Calculated properties

Compound; Space group; Case; Theory; Result
Cu₂ZnGeTeS₃; Cm; -; r²SCAN; "lattice thermal conductivity in its best direction at 300 K by the Boltzmann equation in r2SCAN 7.29 W/(m K); mean lattice thermal conductivity with one isotope of each element at 300 K by the Boltzmann equation in r2SCAN 6.58 W/(m K); share of the heat-carrying phonons' scattering that is by four-phonon collisions at 300 K by the Boltzmann equation in r2SCAN 13.0 %; free path beyond which half of the heat is carried at 300 K by the Boltzmann equation in r2SCAN 132.4 nm; lattice thermal conductivity along a at 300 K by the Boltzmann equation in r2SCAN 7.29 W/(m K); lattice thermal conductivity along b at 300 K by the Boltzmann equation in r2SCAN 5.82 W/(m K)"
yttrium orthoaluminate perovskite; -; -; r²SCAN; lattice thermal conductivity in its best direction at 300 K by the Boltzmann equation in r2SCAN 12.27 W/(m K)
Rb2SiS3; C2/m; -; r²SCAN; "lattice thermal conductivity in its best direction at 300 K by the Boltzmann equation in r2SCAN 0.74 W/(m K); rise in the lattice thermal conductivity in r2SCAN at 300 K with one isotope of each element 1.34 %"
BaMg₂Sb₂O₈; R3̄; -; r²SCAN; lattice thermal conductivity in its best direction at 300 K by the Boltzmann equation in r2SCAN 1.41 W/(m K)
orthorhombic calcium hafnate; Pnma; -; r²SCAN; lattice thermal conductivity in its best direction at 300 K by the Boltzmann equation in r2SCAN 5.26 W/(m K)
LuBiO₃; R3c; -; r²SCAN; lattice thermal conductivity in its best direction at 300 K by the Boltzmann equation in r2SCAN 3.58 W/(m K)
Pt₂Sc₂O₇; Fd3̄m; -; r²SCAN; lattice thermal conductivity in its best direction at 300 K by the Boltzmann equation in r2SCAN 16.65 W/(m K)
Cu2MgSnS4; P-42m; -; r²SCAN; lattice thermal conductivity in its best direction at 300 K by the Boltzmann equation in r2SCAN 6.21 W/(m K)
TiSn₂O₄; P4₂/mbc; temperature: 300; r²SCAN; "lattice thermal conductivity in its best direction at 300 K by the Boltzmann equation in r2SCAN 5.68 W/(m K); mean lattice thermal conductivity with one isotope of each element at 300 K by the Boltzmann equation in r2SCAN 3.38 W/(m K); share of the heat-carrying phonons' scattering that is by four-phonon collisions at 300 K by the Boltzmann equation in r2SCAN 12.9 %; free path beyond which half of the heat is carried at 300 K by the Boltzmann equation in r2SCAN 25.4 nm; lattice thermal conductivity along a at 300 K by the Boltzmann equation in r2SCAN 2.19 W/(m K); lattice thermal conductivity along b at 300 K by the Boltzmann equation in r2SCAN 2.19 W/(m K)"
Bi₂CdO₂Se₂; P4̄m2; temperature: 300; r2SCAN+rVV10; "lattice thermal conductivity in its best direction at 300 K by the Boltzmann equation in r2SCAN 2.24 W/(m K); mean lattice thermal conductivity with one isotope of each element at 300 K by the Boltzmann equation in r2SCAN 1.71 W/(m K); share of the heat-carrying phonons' scattering that is by four-phonon collisions at 300 K by the Boltzmann equation in r2SCAN 13.5 %; free path beyond which half of the heat is carried at 300 K by the Boltzmann equation in r2SCAN 5.3 nm; lattice thermal conductivity along a at 300 K by the Boltzmann equation in r2SCAN 2.24 W/(m K); lattice thermal conductivity along b at 300 K by the Boltzmann equation in r2SCAN 2.24 W/(m K)"
Sr₂ZnMoO₆; P2₁/c; -; r²SCAN; lattice thermal conductivity in its best direction at 300 K by the Boltzmann equation in r2SCAN 2.36 W/(m K)
DyWB₄; Pbam; -; r²SCAN; "lattice thermal conductivity in its best direction at 300 K by the Boltzmann equation in r2SCAN 44.66 W/(m K); rise in the lattice thermal conductivity in r2SCAN at 300 K with one isotope of each element 8.7 %"
CaO₃; Aea2; -; r²SCAN; lattice thermal conductivity in its best direction at 300 K by the Boltzmann equation in r2SCAN 3.15 W/(m K)
melilite-type Ba₂ZnGe₂O₇; -; -; r²SCAN; lattice thermal conductivity in its best direction at 300 K by the Boltzmann equation in r2SCAN 2.46 W/(m K)
strontium scandate (SrSc₂O₄); Cmcm; -; r²SCAN; lattice thermal conductivity in its best direction at 300 K by the Boltzmann equation in r2SCAN 11.31 W/(m K)
Ba₄GeAs₄; P4̄3n; -; r2SCAN+rVV10; lattice thermal conductivity in its best direction at 300 K by the Boltzmann equation in r2SCAN 1.38 W/(m K)